Simulation summary

Task: estimate the r2SCAN+rVV10 result for a neutral W vacancy in WSeS (P-3m1) (W-rich).
Answer: formation energy of the unrelaxed defect 6.24 eV and ΔM_net 0.0 μB

Q: What does r²SCAN give for the (210) face of Ca₃ZnO₄ (calcium zinc oxide) (P4/mmm) (CaZnO₂-terminated, with Ca₂O₂ beneath, from the bulk band edges)?
A: The VBM depth below vacuum is 4.23 eV.

Q: What does r²SCAN give for the (131) face of Ba₅SrO₆ (barium strontium oxide) (C2/m) (Ba₅SrO₆-terminated, with Ba₅SrO₆ beneath)?
A: The perpendicular relaxation of the outermost barium atoms away from the slab's central plane is 0.01 Å and the perpendicular relaxation of the outermost strontium atoms away from the slab's central plane is -0.18 Å.

Q: What does r2SCAN with HSE06 band edges give for a vacancy on the oxygen sublattice in TiNb₃O₆ (titanium niobium oxide) (R3̄) (site 18f at 0.03 0.21 0.67, in the growth that favours it most)?
A: The ΔH_f (E_F = E_VBM + E_g/2) is 1.35 eV.